Calculated properties

HSE06 predicts that the complex formed by a Mg atom occupying a Hf lattice site and the H interstitial (Mg$_{Hf}$–H$_{i}$) in hafnia (space group Pca2$_1$) (charge 0, spin 1/2, about C1 symmetry, nucleus: O with 2 Hf at 2.00 to 2.09 Å and 1 Mg at 2.13 Å, 2.64 Å from the atom with the most spin) (remark: this charge is never the stable one; the electron may be partly the host's own) has a ¹⁷O principal hyperfine coupling constant (smallest in magnitude) of -0.49 MHz, an intermediate-magnitude principal value of the ¹⁷O hyperfine tensor of -0.73 MHz, a ¹⁷O A-tensor eigenvalue of largest magnitude of -24.4 MHz and a core correction A$_{1c}$ to the ¹⁷O Fermi-contact hyperfine coupling of 6.45 MHz. HSE06 predicts that a Mn atom occupying a Zr lattice site (Mn$_{Zr}$) in monoclinic zirconium dioxide (charge -1, spin 2, about C1 symmetry, nucleus: O with 3 Zr at 2.09 to 2.19 Å and 1 Mn at 2.28 Å, 2.28 Å from the atom with the most spin) has a ¹⁷O principal hyperfine coupling constant (smallest in magnitude) of -8.88 MHz, an intermediate-magnitude principal value of the ¹⁷O hyperfine tensor of -8.94 MHz, a ¹⁷O A-tensor eigenvalue of largest magnitude of -14.3 MHz and a core correction A$_{1c}$ to the ¹⁷O Fermi-contact hyperfine coupling of 1.09 MHz. HSE06 predicts that the complex formed by a Si atom occupying an Al lattice site and a Zr atom occupying an Al lattice site (Si$_{Al}$–Zr$_{Al}$) in corundum (aluminum oxide) (charge +1, spin 1/2, about C1 symmetry, nucleus: O with 4 Al at 1.89 to 1.99 Å, 3.05 Å from the atom with the most spin) (remark: this charge is never the stable one) has a ¹⁷O principal hyperfine coupling constant (smallest in magnitude) of -8.87 MHz, an intermediate-magnitude principal value of the ¹⁷O hyperfine tensor of -8.99 MHz, a ¹⁷O A-tensor eigenvalue of largest magnitude of -12.5 MHz and a core correction A$_{1c}$ to the ¹⁷O Fermi-contact hyperfine coupling of 0.52 MHz.